First-principles data

Task: estimate the r2SCAN result for a film of crystalline Nb3W on ZrO2, interfacial oxygen 4.5 nm⁻² (remark: a learned potential made the glass).
Answer: separated-electrode WF 4.997 eV and work of separation W_sep without relaxation 3.612 J m⁻²